Task: estimate the PBEsol result for KLaTi₂O₆ (space group Fm-3m, no. 225).
Answer: incompressibility 193 GPa